DFT results

Q: What does vdW-DF give for a neutral O vacancy (6-fold site) in La4N2O3 (C2/m) (45-atom cell)?
A: The total spin magnetic moment of the cell is 0.000 μ_B and the highest spin moment of any atom is 0.000 μ_B.

Q: What does r²SCAN give for Co_Cu (5-fold site) in orthorhombic Cu2CaAs2 (Cmme) (1 in 12)?
A: The substitution energy E_sub is -0.10 eV.

Q: What does r2SCAN+SOC give for Ti_Ta in orthorhombic RhTaSi (Pnma) (1 in 8) (remark: doubtful: it includes the strain energy of another functional's geometry)?
A: The substitution energy E_sub is -0.44 eV.

Q: What does HSE12s give for the (100) face of tetragonal InV2 (I4/mmm) (4.7 Å film) (remark: doubtful: it includes the strain energy of another functional's geometry)?
A: The surface energy σ is 1.96 J m-2.

Task: estimate the r²SCAN result for the (110) face of tetragonal PtFe4 (I4/m) (9.2 Å film).
Answer: electron work function 3.72 eV

Q: What does r2SCAN+SOC give for a 2D slab of tetragonal BiPd5Se2 (I4/mmm) (2 layers)?
A: The electron work function is 4.84 eV.

Task: estimate the r²SCAN result for tetragonal Zn8Pd6IrCo (I4/mmm).
Answer: ΔHf -0.46 eV/atom

Q: What does PBEsol give for the (11-20) surface of KLi2LuSb2 (P-3m1) (4.6 Å film)?
A: The E_vac − E_CBM is 2.73 eV.